## cubic C (carbon) (space group Fd-3m, cubic), S_C-Be_C complex, charge 0, atom: S with 3 C at 1.70 to 1.71 Å and 1 Be at 1.76 Å, part of the defect
PBEsol ΔSCF on r2SCAN geometries results
remark: such values missed their lab check, which had only other elements; one k-point can split like atoms by about 0.3 eV
S 2p core-level shift with respect to S_C in the +2 charge state: -3.60 eV

## 2H-WS2 (space group P63/mmc), Cl on S's site next to Mo on W's site, 2H polytype, at the measured lattice, charge +1, atom: S with 2 W at 2.39 Å and 1 Mo at 2.40 Å, 2.4 Å from the defect
HSE06 ΔSCF on r2SCAN geometries results
remark: such values missed their lab check, which had only other elements
S 2p BE shift vs. pristine crystal: 0.48 eV

## α-germanium, S_Ge-Bi_Ge complex, at the measured lattice, charge -1, atom: S with 3 Ge at 2.27 to 2.84 Å, part of the defect
r2SCAN ΔSCF results
remark: such values missed their lab check, which had only other elements; one k-point can split like atoms by about 0.3 eV
S 2p core-level shift with respect to S_Ge in the 0 charge state: -1.02 eV
initial-state contribution to the S 2p core-level shift relative to substitutional S on the Ge site in charge state 0: -1.11 eV
final-state contribution to the S 2p core-level shift relative to S on the Ge site in charge state 0: 0.09 eV

## baddeleyite-type hafnia, S_O-Al_Hf complex, charge -1, on the O site with 4 Hf at 2.14 to 2.25 Å, atom: S with 1 Al at 2.24 Å, 3 Hf at 2.48 to 2.54 Å and 5 O at 2.72 to 2.85 Å, part of the defect
HSE06 ΔSCF on r2SCAN geometries results
remark: such values missed their lab check, which had only other elements
S 2p core-level shift with respect to S_O in the 0 charge state: 0.11 eV

## amorphous HfO2 on monolayer MoS2, S atom (bonded to 3 Hf at 2.48 to 3.02 Å; 0.6 Å from the defect's centre; 0.5 Å into the amorphous HfO2 from the interface) at an O vacancy (charge 0; 1.1 Å into the amorphous HfO2 from the interface) in a stack
HSE06 ΔSCF on HSE06+D3(BJ) geometries results
remark: atoms' shifts narrowly missed their lab check; one small model of the interface; includes a wider rearrangement of the stack; atoms move off their sites; includes this model's interface dipole
S 2p core-level binding energy shift, referenced to the mean line inside monolayer MoS2 without the defect: -2.34 eV